First-principles data

* BaPbTi<sub>2</sub>O<sub>6</sub> (space group Amm2), neutral point defect Vac<sub>O</sub> (site 4 of 4), supercell of 30 atoms: DFT-PBEsol largest shift of a host atom 0.493 Å
* RhCu<sub>5</sub> (space group C2/m), (010)-oriented surface, 7.3 Å thick layer: DFT-PBEsol surface energy 2.0 J/m²
* MnIrCoAl (space group F-43m): DFT-PBEsol elastic Debye temperature 444.2 K
* Zn<sub>2</sub>Al<sub>3</sub> (space group P-3m1): DFT-r2SCAN volume 15 Å³ per atom
* BaLa<sub>5</sub>Sb<sub>6</sub> (space group C2/m), (010)-oriented surface, 6.9 Å thick layer: HSEsol work function 3.9 eV
* BeAs2 (space group C2/c), Li substituting for Be (site 1 of 2), 4.17% Li: DFT-r2SCAN computed widest gap near the Fermi level 0.539 eV, computed gap between filled and empty levels 0.000 eV
* C40 tantalum digermanide: DFT (LDA) density of states within about 0.4 eV of the Fermi level 0.317 states/eV per atom
* Zr<sub>3</sub>TiS<sub>4</sub>Se<sub>4</sub> (space group Cm): rVV10 (remark: doubtful: the cell and its end members may not have kept one structure) energy of mixing from ZrSSe and TiSSe in the P63mc structure 15.15 meV/atom
* Fe<sub>2</sub>Ga<sub>2</sub>S<sub>5</sub> (space group P6<sub>3</sub>/mmc), isolated sheet, 1 ML: r2SCAN+rVV10 (remark: not the ground state) net moment 0.9 μB per atom
* YZnRhGe<sub>2</sub> (space group I-4m2), neutral point defect Vac<sub>Rh</sub>, 25-atom supercell, referenced to the pure elements: MACE-MPA-0 (machine-learned potential) defect formation energy 1.4 eV
* Hf<sub>4</sub>ZnC<sub>2</sub>Sb (space group P-6m2), point defect Nb<sub>Hf</sub> (site 1 of 2), site fraction 1/16: DFT-r2SCAN density of states within about 0.4 eV of the Fermi level 0.442 states/eV per atom
* Zr<sub>2</sub>TiPd<sub>2</sub>Ni<sub>2</sub>As<sub>4</sub> (space group P1), neutral point defect Ni<sub>Zr</sub> (11-fold site), 33-atom supercell, referenced to the pure elements: DFT-r2SCAN defect formation energy 3.5 eV